Calculated properties

Q: What does GGA-PBEsol give for LuScTi2O7 in C2, monoclinic?
A: The Voigt–Reuss–Hill shear modulus is 44.58 GPa, the E_Hill is 120.6 GPa and the ν (Hill average) is 0.353.

Task: estimate the Stillinger-Weber (force field) result for Zn4CdHgS6 in Pm, monoclinic.
Answer: Voigt–Reuss–Hill shear modulus 31.62 GPa, E_Hill 84.09 GPa, ω_max(Γ) of the simulation cell 460.4 cm⁻¹, energy of mixing ΔE_mix (reference states: Cd5HgS6 and Zn5HgS6, both in space group Pm) 7.392 meV atom⁻¹, ν (Hill average) 0.330 and aggregate compressional wave velocity V_P 5.021 km/s

Task: estimate the SevenNet-l3i5 (machine-learned potential) result for Ti3Co2Si3 in Cmcm, orthorhombic.
Answer: Voigt–Reuss–Hill shear modulus 68.59 GPa and E_Hill 181.2 GPa

Q: What does GFN1-xTB (tight binding) give for Ge7Si3 in R3m, rhombohedral?
A: The Voigt–Reuss–Hill shear modulus is 37.95 GPa, the E_Hill is 97.27 GPa, the C11 is 129.9 GPa, the C12 is 49.75 GPa and the C13 is 43.24 GPa.

Task: estimate the PET-OMAD-S (machine-learned potential) result for Cd2HgZn2Se4S in Cm.
Answer: Voigt–Reuss–Hill shear modulus 19.56 GPa, E_Hill 52.65 GPa, ω_max(Γ) of the simulation cell 288.8 cm⁻¹ and energy of mixing ΔE_mix (reference states: Cd2HgZn2S5 and Cd2HgZn2Se5, both in space group Cm) 1.385 meV atom⁻¹

Task: estimate the MACE-MPA-0 (machine-learned potential) result for W2TaMoGe2Si6 in I4mm.
Answer: Voigt–Reuss–Hill shear modulus 163.0 GPa, E_Hill 400.5 GPa, ω_max(Γ) of the simulation cell 401.3 cm⁻¹ and energy of mixing ΔE_mix (reference states: WMoGeSi3 and WTaGeSi3, both in space group P4mm) 0.883 meV atom⁻¹

Task: estimate the Stillinger-Weber (force field) result for CdHg2Zn5S8 in Pm, monoclinic.
Answer: Voigt–Reuss–Hill shear modulus 30.84 GPa, E_Hill 82.53 GPa, ω_max(Γ) of the simulation cell 462.3 cm⁻¹, energy of mixing ΔE_mix (reference states: Hg3Zn5S8 and Cd3Zn5S8, both in space group Pm) 0.138 meV atom⁻¹, ν (Hill average) 0.338 and aggregate compressional wave velocity V_P 4.899 km/s

Task: estimate the SevenNet-l3i5+D3(BJ) (machine-learned potential) result for Li4TaNb3O12 in R3, rhombohedral.
Answer: Voigt–Reuss–Hill shear modulus 50.73 GPa, E_Hill 132.2 GPa, ω_max(Γ) of the simulation cell 878.6 cm⁻¹, energy of mixing ΔE_mix (reference states: LiNbO3 and LiTaO3, both in space group R3c) 1.541 meV atom⁻¹, ν (Hill average) 0.302 and aggregate compressional wave velocity V_P 5.838 km/s